In on C's site in C [Fd-3m] (charge +1, spin 1, about C3v symmetry) was studied in DFT-HSE06 (remark: such values missed their lab check; not corrected for spin contamination), where its D_SS equals 1752 MHz and its magnitude of the spin-spin contribution to the fine-structure parameter E equals 0.00 MHz.
Within PBEsol on HSE06 geometries, Ga on Si's site next to Mg on Si's site in 4H-SiC [P63mc] (4H polytype, charge -1, spin 1, on the hexagonal site of Si and the quasi-cubic site of Si, about C1 symmetry) (remark: such values missed their lab check; the ground state is unsure; not corrected for spin contamination; D's sign means little) is found to have a D_SS of 1186 MHz and a magnitude of the spin-spin contribution to the fine-structure parameter E of 355 MHz.
Within r2SCAN on HSE06 geometries, the Mg–C complex (Mg_Zr–C_O) in m-ZrO2 (charge 0, spin 1, on the O site with 3 Zr at a mean 2.09 Å, about C1 symmetry) (remark: such values missed their lab check; not corrected for spin contamination; values under 150 MHz may be the supercell's) is found to have a D_SS of 16648 MHz and a magnitude of the spin-spin contribution to the fine-structure parameter E of 140 MHz.
The vacancy–O complex (V_Ga–O_P) in zinc-blende GaP [F-43m] (charge 0, spin 1, about C3v symmetry) was studied in DFT-HSE06 (remark: such values missed their lab check; not corrected for spin contamination), where its D_SS equals 804 MHz and its magnitude of the spin-spin contribution to the fine-structure parameter E equals 0.00 MHz.
Within PBEsol on HSE06 geometries, the Y–N complex (Y_Zr–N_O) in ZrSiO4 [I4_1/amd] (charge 0, spin 1, about Cs symmetry) (remark: such values missed their lab check; not corrected for spin contamination; values under 150 MHz may be the supercell's) is found to have a D_SS of 35322 MHz and a magnitude of the spin-spin contribution to the fine-structure parameter E of 33 MHz.
Within r2SCAN on HSE06 geometries, the N–Mg complex (N_O–Mg_Al) in corundum (Al2O3) (charge 0, spin 1, about C1 symmetry) (remark: such values missed their lab check; not corrected for spin contamination) is found to have a D_SS of 41123 MHz and a magnitude of the spin-spin contribution to the fine-structure parameter E of 582 MHz.